With PBE, we obtain for orthorhombic CoWP (space group Pnma) (+1.2% biaxial strain in the (001) plane) a density of states N(E) averaged over approximately E_F ± 0.4 eV of 0.630 states/eV per atom, an E(ε) − E(0) of 4.775 meV atom⁻¹ and an average in-plane normal stress (+ tensile, − compressive) of 5.183 GPa. Calculations on Nb₄AlC₃ MAX phase (+1.5% uniaxial strain along [1-100]) with PBEsol yield a density of states N(E) averaged over approximately E_F ± 0.4 eV of 0.290 states/eV per atom, an E(ε) − E(0) of 3.199 meV atom⁻¹ and a uniaxial tensile stress (negative in compression) of 5.502 GPa. Calculations on triclinic ZrTi₂NbO₈ (space group P1̄) with r2SCAN+rVV10 (remark: doubtful) yield a density of states N(E) averaged over approximately E_F ± 0.4 eV of 0.296 states/eV per atom and a spin polarization near E_F of 68.17 %. With WC, we obtain for monoclinic Co₃NiSi₈ (space group C2/m) a density of states N(E) averaged over approximately E_F ± 0.4 eV of 0.281 states/eV per atom. Calculations on HfZrTi2Se8 (space group Pmm2) with PBE (remark: doubtful: the average over energy may be far from the value at the Fermi level itself, and can even change the other way) yield a density of states N(E) averaged over approximately E_F ± 0.4 eV of 0.339 states/eV per atom. Calculations on Mo₆SnS₈ Chevrel phase with GFN1-xTB (tight binding) yield a density of states N(E) averaged over approximately E_F ± 0.4 eV of 0.601 states/eV per atom. Calculations on monoclinic Ru₆PtNiSi₄ (space group Pm) with r2SCAN yield a density of states N(E) averaged over approximately E_F ± 0.4 eV of 0.740 states/eV per atom. With PBE, we obtain for Ta2NbV3N6 (space group P-6) (+3% biaxial strain in the (0001) plane) (remark: doubtful: the average over energy may be far from the value at the Fermi level itself, and can even change the other way) a density of states N(E) averaged over approximately E_F ± 0.4 eV of 0.246 states/eV per atom. Calculations on SnCoO2 (space group Pmmm) with MS2 (remark: doubtful) yield a density of states N(E) averaged over approximately E_F ± 0.4 eV of 0.468 states/eV per atom. With PBEsol, we obtain for trigonal As₂GaN₃ (space group P3m1) a density of states N(E) averaged over approximately E_F ± 0.4 eV of 0.139 states/eV per atom. With GFN1-xTB (tight binding), we obtain for monoclinic TiMo₂SnSe₈ (space group C2/m) (-3% uniaxial strain along [001]) (remark: doubtful: it relaxed to a cell whose proportions differ from the given one's by over 8%) a density of states N(E) averaged over approximately E_F ± 0.4 eV of 0.842 states/eV per atom, an E(ε) − E(0) of 2.496 meV atom⁻¹ and a uniaxial tensile stress (negative in compression) of -1.283 GPa. With AM05, we obtain for a sheet of LiVI4 (remark: not the ground state; doubtful) a density of states N(E) averaged over approximately E_F ± 0.4 eV of 0.603 states/eV per atom. With LAK, we obtain for Mn5B2Si (space group I4/mcm) a density of states N(E) averaged over approximately E_F ± 0.4 eV of 0.451 states/eV per atom, a spin polarization near E_F of 27.45 % and a maximum site-projected spin moment of 2.778 Bohr magnetons. With PBEsol, we obtain for orthorhombic TiTaO₄ (space group Cmc2₁) (at 5 GPa) a density of states N(E) averaged over approximately E_F ± 0.4 eV of 0.394 states/eV per atom, a spin polarization near E_F of 60.34 % and a maximum site-projected spin moment of 0.810 Bohr magnetons. Calculations on orthorhombic Si₇C₃Ge₄ (space group Imm2) with LDA yield a density of states N(E) averaged over approximately E_F ± 0.4 eV of 0.104 states/eV per atom. Calculations on orthorhombic Ag₁₁CuSn₄ (space group Amm2) (+2.4% biaxial strain in the (001) plane) with PBE yield a density of states N(E) averaged over approximately E_F ± 0.4 eV of 0.280 states/eV per atom, an E(ε) − E(0) of 4.621 meV atom⁻¹ and an average in-plane normal stress (+ tensile, − compressive) of 1.705 GPa. With LDA, we obtain for trigonal Hf₂MoWFe₈ (space group P3m1) (remark: doubtful) a density of states N(E) averaged over approximately E_F ± 0.4 eV of 1.412 states/eV per atom, a spin polarization near E_F of 0.07 % and a maximum site-projected spin moment of 0.530 Bohr magnetons. With PBE+D3(BJ), we obtain for hexagonal TaW₂MoSe₈ (space group P6̄m2) a density of states N(E) averaged over approximately E_F ± 0.4 eV of 0.202 states/eV per atom. With WC, we obtain for orthorhombic Nb₂CN (space group Pmmm) a density of states N(E) averaged over approximately E_F ± 0.4 eV of 0.424 states/eV per atom. With r2SCAN+rVV10, we obtain for FeCr2O4 (space group Fd-3m) (+1% biaxial strain in the (001) plane) (remark: doubtful) a density of states N(E) averaged over approximately E_F ± 0.4 eV of 0.385 states/eV per atom and a spin polarization near E_F of 98.86 %. With PBEsol, we obtain for orthorhombic HfZr₃Si₄ (space group Pmma) a density of states N(E) averaged over approximately E_F ± 0.4 eV of 0.498 states/eV per atom. With rev-vdW-DF2, we obtain for Mo4Se3Te5 (space group Pm) (remark: doubtful: the average over energy may be far from the value at the Fermi level itself, and can even change the other way) a density of states N(E) averaged over approximately E_F ± 0.4 eV of 0.345 states/eV per atom. Calculations on hexagonal LuFe₆Ge₃Si₃ (space group P6̄m2) (+1.6% uniaxial strain along [0001]) with vdW-DF-C09 yield a density of states N(E) averaged over approximately E_F ± 0.4 eV of 0.800 states/eV per atom, a spin polarization near E_F of -42.13 % and a maximum site-projected spin moment of 1.280 Bohr magnetons. Calculations on orthorhombic TaNbW₂S₈ (space group Pmm2) with LDA yield a density of states N(E) averaged over approximately E_F ± 0.4 eV of 0.347 states/eV per atom. Calculations on cubic MgTi₂O₄ (space group Fd3̄m) (-2.4% biaxial strain in the (001) plane, other dimensions held) with r2SCAN yield a density of states N(E) averaged over approximately E_F ± 0.4 eV of 0.541 states/eV per atom, an E(ε) − E(0) of 17.34 meV atom⁻¹ and an average in-plane normal stress (+ tensile, − compressive) of -10.71 GPa. Calculations on Hf4Cr3N7 (space group C2/m) with PBEsol yield a density of states N(E) averaged over approximately E_F ± 0.4 eV of 0.338 states/eV per atom, a spin polarization near E_F of -6.19 % and a maximum site-projected spin moment of 2.536 Bohr magnetons. With PW91, we obtain for trigonal Si₆Ge₅Sn (space group P3m1) (+2% uniaxial strain along [0001]) a density of states N(E) averaged over approximately E_F ± 0.4 eV of 0.085 states/eV per atom. With MS2, we obtain for tetragonal tantalum (space group P4₂/mnm) a density of states N(E) averaged over approximately E_F ± 0.4 eV of 0.857 states/eV per atom. With LDA, we obtain for monoclinic HfZr₂CN₂ (space group C2/m) (+1% biaxial strain in the (001) plane) a density of states N(E) averaged over approximately E_F ± 0.4 eV of 0.279 states/eV per atom. Calculations on orthorhombic CdCoAl₄ (space group Pmma) with PBEsol yield a density of states N(E) averaged over approximately E_F ± 0.4 eV of 0.350 states/eV per atom. With rVV10, we obtain for Zr2SeTe3 (space group P3m1) (on the lattice of Mo2SeTe3) a density of states N(E) averaged over approximately E_F ± 0.4 eV of 0.889 states/eV per atom, a stiffness matrix element C11 of -17.16 GPa, a stiffness matrix element C12 of 88.36 GPa, a stiffness matrix element C13 of 60.03 GPa, a stiffness matrix element C33 of 103.1 GPa and a stiffness matrix element C44 of 11.47 GPa. With PBEsol, we obtain for tetragonal HgBa₂Ca₂Pd₃O₈ (space group P4/mmm) (remark: doubtful) a density of states N(E) averaged over approximately E_F ± 0.4 eV of 0.245 states/eV per atom.